Calculated properties

free pair of neutral manganese and cesium atoms, lowest state found, E(AB) − E(A) − E(B) / scalar-relativistic ωB97M-V (remark: not checked against measurements) / interaction energy (1.3 Å apart) 48.21 eV / interaction energy (1.4 Å apart) 32.38 eV / interaction energy (1.5 Å apart) 22.03 eV / interaction energy (1.6 Å apart) 15.21 eV / interaction energy (1.8 Å apart) 7.760 eV / interaction energy (2 Å apart) 4.266 eV
Si/Ti-terminated (131) surface of C54-type TiSi2 with an adsorbed CHC layer (lattice constants a < b < c), supercell area of 1.11 nm² / r2SCAN+rVV10//rev-vdW-DF2 (remark: not checked against measurements; the surface itself rearranges; at best metastable in rev-vdW-DF2) / mean formation energy per adsorbate (10.9 per nm², against CH4(g) and H2(g)) 4.15 eV
O penetration into Nb(110), O coverage 1.6 atoms/nm², from the most stable surface site to the most stable subsurface site up to 2.15 Å deep / r2SCAN+rVV10 + harmonic transition-state theory on rescaled rev-vdW-DF2 geometries and vibrations / log10 of the rate constant in s⁻¹ (200 °C) -5.2 / log10 of the rate constant in s⁻¹ (300 °C) -2.0 / log10 of the rate constant in s⁻¹ (400 °C) 0.2
removal of one hydrogen atom from an isolated H2O molecule to leave OH / B2GP-PLYP-D3(BJ)//ωB97X-D3(BJ) (remark: not checked against measurements) / bond dissociation energy at 0 K 4.93 eV